Calculated properties

* BaMg2Bi2 (space group P-3m1), neutral Ba vacancy, under +1.5% of biaxial strain in the (0001) plane, 30-atom cell: PBE computed largest spacing between adjacent energy levels near the Fermi level 0.445 eV, computed highest occupied to lowest unoccupied eigenvalue gap 0.000 eV
* cobalt, film with its surfaces parallel to the (110) planes, about 8 Å thick: r2SCAN density of electronic states g(E) within roughly 0.2 eV on either side of the Fermi level 0.937 states/eV per atom, spin polarization P close to the Fermi level -64.53 %, highest spin magnetic moment among all atomic sites 2.054 μB
* ZrAlB4 (space group Pmmm, #47), Cd_Al center, under +1% of biaxial strain in the (001) plane ({10-10} on the underlying hexagonal axes), 25% Cd: PBE density of electronic states g(E) within roughly 0.4 eV on either side of the Fermi level 0.165 states/eV per atom
* 2H-tungsten diselenide, V_W^{×} center, 24-atom cell, W-rich: PET-OMat-S (machine-learned potential) (remark: doubtful: it includes the strain energy of another functional's geometry) formation energy 4.2 eV